DFT results

amorphous In-Ga-Zn oxide (In:Ga:Zn = 2:1:1), In atom (bonded to 5 O and 1 H; to 6 O without the defect; 1.94 Å from the defect) at an O vacancy holding two H (charge +2; as one H on metal and a hydroxyl; the missing O was bonded to 3 In; nearest metals In at 1.9 Å, In at 2.1 Å, In at 2.3 Å, In at 3.1 Å and Ga at 3.3 Å) | DFT-r2SCAN (remark: such values missed their lab check, which had only other elements; a learned potential made the glass) | quadrupole coupling C_Q of ¹¹⁵In 82 MHz | field-gradient asymmetry η 0.64
a-InGaZnO4 at a low density of 5.53 g/cm³, In atom (bonded to 5 O at 2.03 to 2.29 Å), pristine, quenched model 4 | r2SCAN with semicore states (remark: such values missed their lab check, which had only other elements; a learned potential made the glass) | quadrupole coupling C_Q of ¹¹⁵In -231 MHz
a-In–Ga–Zn–O with cation ratio In:Ga:Zn = 1:1:4, In atom (bonded to 5 O; 3.40 Å from the defect) at interstitial H (charge -1; as H on metal; nearest metals Ga at 1.6 Å, In at 2.2 Å, Zn at 2.5 Å, In at 3.4 Å and Ga at 3.5 Å) | DFT-r2SCAN (remark: such values missed their lab check, which had only other elements; a learned potential made the glass; usually not the lowest form at this charge; includes a lasting rearrangement of the glass) | quadrupole coupling C_Q of ¹¹⁵In 227 MHz | field-gradient asymmetry η 0.20
amorphous In-Ga oxide (In:Ga = 2:1), In atom (bonded to 5 O at 2.04 to 2.24 Å), defect-free, quenched sample 1 | LAK on r2SCAN geometries (remark: such values missed their lab check, which had only other elements; a learned potential made the glass) | quadrupole coupling C_Q of ¹¹⁵In 215 MHz
amorphous InZnO_x (In/Zn = 1/1), In atom (with a share of the trapped electrons; neighbours O at 2.18, 2.21, 2.27, 2.35 and 2.41 Å; nearest metal Zn at 2.71 Å; 2.0 Å from the defect) at an O vacancy (charge 0; the missing O was bonded to 2 In and 3 Zn; nearest metals Zn at 1.7 Å, In at 2.0 Å, Zn at 2.2 Å, Zn at 2.6 Å and In at 2.6 Å) | DFT-r2SCAN (remark: such values missed their lab check, which had only other elements; a learned potential made the glass; the sign means little, as η is near 1) | quadrupole coupling C_Q of ¹¹⁵In 207 MHz | field-gradient asymmetry η 0.85
amorphous InZnO_x (In/Zn = 1/3), In atom (bonded to 6 O; 3.99 Å from the defect) at an O vacancy holding one H (charge +1; as H on metal; the missing O was bonded to 1 In and 3 Zn; nearest metals Zn at 2.0 Å, Zn at 2.0 Å, In at 2.4 Å, Zn at 2.4 Å and Zn at 3.2 Å) | HSE06 on r2SCAN geometries (remark: such values missed their lab check, which had only other elements; a learned potential made the glass) | quadrupole coupling C_Q of ¹¹⁵In 119 MHz
a-In–Ga–Zn–O with cation ratio In:Ga:Zn = 4:2:3, In atom (bonded to 4 O; to 5 O without the defect; 2.89 Å from the defect) at an O vacancy (charge 0; the missing O was bonded to 1 In, 1 Ga and 2 Zn; nearest metals Ga at 1.7 Å, Zn at 1.9 Å, Zn at 2.0 Å, In at 2.9 Å and Ga at 3.2 Å) | DFT-r2SCAN (remark: such values missed their lab check, which had only other elements; a learned potential made the glass) | quadrupole coupling C_Q of ¹¹⁵In 382 MHz | field-gradient asymmetry η 0.29
amorphous In-Ga-Zn oxide (In:Ga:Zn = 2:3:1), In atom (bonded to 6 O; 2.72 Å from the defect) at an O vacancy holding two H (charge +2; as one H on metal and a hydroxyl; the missing O was bonded to 2 In, 1 Ga and 1 Zn; nearest metals Ga at 1.8 Å, In at 2.2 Å, Zn at 2.5 Å, In at 2.5 Å and In at 3.6 Å) | DFT-r2SCAN (remark: such values missed their lab check, which had only other elements; a learned potential made the glass; the sign means little, as η is near 1) | quadrupole coupling C_Q of ¹¹⁵In 282 MHz | field-gradient asymmetry η 0.90
a-In–Ga–Zn–O with cation ratio In:Ga:Zn = 3:1:2, In atom (bonded to 5 O; 3.98 Å from the defect) at an O vacancy (charge +2; the missing O was bonded to 2 In and 1 Zn; nearest metals Zn at 2.0 Å, In at 2.3 Å, In at 2.6 Å, Ga at 3.2 Å and Zn at 3.3 Å) | HSE06 on r2SCAN geometries (remark: such values missed their lab check, which had only other elements; a learned potential made the glass) | quadrupole coupling C_Q of ¹¹⁵In 186 MHz
amorphous InZnO_x (In/Zn = 1/2), In atom (bonded to 6 O; 2.79 Å from the defect) at interstitial H (charge +1; as a hydroxyl; nearest metals Zn at 2.4 Å, Zn at 2.6 Å, Zn at 2.6 Å, In at 2.7 Å and Zn at 2.8 Å) | HSE06 on r2SCAN geometries (remark: such values missed their lab check, which had only other elements; a learned potential made the glass) | quadrupole coupling C_Q of ¹¹⁵In -322 MHz
a-In–Ga–Zn–O with cation ratio In:Ga:Zn = 5:1:6, In atom (bonded to 5 O and 1 H; to 5 O without the defect; 2.13 Å from the defect) at an O vacancy holding two H (charge 0; as two H on metals; the missing O was bonded to 1 In, 1 Ga and 1 Zn; nearest metals Zn at 1.9 Å, Ga at 1.9 Å, In at 2.3 Å, Zn at 3.4 Å and Zn at 3.5 Å) | DFT-r2SCAN (remark: such values missed their lab check, which had only other elements; a learned potential made the glass) | quadrupole coupling C_Q of ¹¹⁵In -172 MHz | field-gradient asymmetry η 0.49
amorphous InGaO_x (In/Ga = 3/1), In atom (bonded to 5 O; 3.69 Å from the defect) at an O vacancy holding one H (charge +1; as H on metal; the missing O was bonded to 2 In and 2 Ga; nearest metals Ga at 2.0 Å, In at 2.1 Å, Ga at 2.3 Å, In at 2.7 Å and Ga at 3.3 Å) | HSE06 on r2SCAN geometries (remark: such values missed their lab check, which had only other elements; a learned potential made the glass; the sign means little, as η is near 1) | quadrupole coupling C_Q of ¹¹⁵In 224 MHz
In2O3 in the amorphous state, In atom (bonded to 5 O; 3.69 Å from the defect) at interstitial H (charge -1; as H on metal; nearest metals In at 1.8 Å, In at 2.0 Å, In at 2.2 Å, In at 3.0 Å and In at 3.4 Å) | HSE06 on r2SCAN geometries (remark: such values missed their lab check, which had only other elements; a learned potential made the glass; usually not the lowest form at this charge; includes a lasting rearrangement of the glass) | quadrupole coupling C_Q of ¹¹⁵In -136 MHz
a-In–Ga–Zn–O with cation ratio In:Ga:Zn = 5:1:3, In atom (bonded to 6 O at 2.11 to 2.35 Å) (the highest in coupling of 3 such), pristine, quenched model 1 | LAK on r2SCAN geometries (remark: such values missed their lab check, which had only other elements; a learned potential made the glass) | quadrupole coupling C_Q of ¹¹⁵In 217 MHz
a-In–Ga–Zn–O with cation ratio In:Ga:Zn = 2:1:2, In atom (bonded to 5 O; to 6 O without the defect; 2.47 Å from the defect) at an O vacancy holding one H (charge -1; as H on metal; the missing O was bonded to 3 In and 1 Ga; nearest metals Ga at 1.6 Å, In at 2.2 Å, In at 2.4 Å, In at 2.5 Å and Ga at 3.4 Å) | LAK on r2SCAN geometries (remark: such values missed their lab check, which had only other elements; a learned potential made the glass; it may ionize in a larger cell; metals trap two of the electrons, and in HSE06 such forms are almost never as stable as charge +1; includes a lasting rearrangement of the glass; the sign means little, as η is near 1) | quadrupole coupling C_Q of ¹¹⁵In 167 MHz
a-In–Ga–Zn–O with cation ratio In:Ga:Zn = 4:1:1, In atom (bonded to 6 O at 2.06 to 2.33 Å) (the higher in coupling of 2 such), pristine, quenched model 4 | r2SCAN with semicore states (remark: such values missed their lab check, which had only other elements; a learned potential made the glass) | quadrupole coupling C_Q of ¹¹⁵In 110 MHz